DFT results

Ca2AuSb (space group Fm-3m) was studied in DFT (PBEsol), where its volume equals 25 Å³/atom.